DFT results

At the r2SCAN+rVV10 level, orthorhombic Bi3RhMn (Cmmm) shows a net spin moment of 0.00 μB per atom.

At the HSE06 with independent particles level, Mn3NbO8 (P1) (wavelength: 193) shows an α at 193 nm based on the HSE06 electronic structure of 110.60 per μm and an electronic contribution to the relative permittivity from HSE06 bands at the independent-particle level of 6.15.

According to HSE06 hybrid DFT, Zn4As8O7 (P3) (carriers: electrons) has a limited conduction-band DOS effective mass from HSE06 of 0.44 m_0.

At the r2SCAN+rVV10 level, tetragonal Al2HgSiAs4 (P-42m) shows a theoretical energy band gap of 0.43 eV.

At the r2SCAN meta-GGA level, rhombohedral AlSiPN4 (R-3) shows a net spin moment of 0.00 μB per atom.

At the r2SCAN+rVV10 level, tetragonal Ga3CuAs2Te2 (P-4m2) shows a formation energy of -0.36 eV per atom.

According to AMSET (r2SCAN's bands fitted to HSE06's, with spin-orbit coupling), BeGeN2 (Pna21) has an AMSET electrical conductivity at room temperature for a hole concentration of 10¹⁹ cm⁻³ of 50 S/cm and a hole mobility at p = 10¹⁹ cm⁻³ and 300 K (AMSET) of 31 cm²/(V s).

According to r2SCAN+rVV10, orthorhombic Ga2CaLi (Cmcm) has a volumetric mass density of 3.88 g/cc, a decomposition energy (negative if stable) of 53 meV/atom, an E_coh of 2.90 eV per atom and a DOS at the Fermi level of 0.27 per eV per atom.

At the r2SCAN+rVV10 level, tetragonal Bi4Rb4O11F (P4/mmm) shows a net spin moment of 0.00 μB per atom.

At the GGA-PBEsol level, Zr2NbC3 (P63/mmc) shows a volumetric mass density of 7.14 g/cc, a decomposition energy (negative if stable) of 36 meV/atom and a DOS at the Fermi level of 0.48 per eV per atom.

At the r2SCAN meta-GGA level, Sr4PdPt4Cd (C2/m) shows a theoretical energy band gap of 0.00 eV.

At the r2SCAN meta-GGA level, the (110) surface of Cd2SeS (I-42d) shows a surface energy γ of 0.41 J/m².

According to r2SCAN+rVV10, NF3 (P213) has a net spin moment of 0.00 μB per atom.

At the HSE06 hybrid DFT level, monoclinic Mo2CaO7 (P21) shows a volume per atom of 19.0 Å3/atom.

At the r2SCAN meta-GGA level, hexagonal HfScB4 (P6/mmm) shows a formation energy of -1.00 eV per atom.

According to r2SCAN+U, AlWO4 (C2/m) has a 4-phonon to total scattering rate ratio τ_4ph⁻¹/τ_tot⁻¹ for heat-carrying modes (phonon BTE, r2SCAN+U, 300 K) of 2.4 %.